Calculated properties

gaseous IrF3Cl⁺, singlet, cation of: chlorotrifluoroiridium by ωB97X-D3(BJ) (remark: a ground state's spin is unsure) => net atomic charge of iridium in the Hirshfeld scheme 0.95 e, Hirshfeld partial charge on each fluorine atom -0.04 e, net atomic charge of chlorine in the Hirshfeld scheme 0.15 e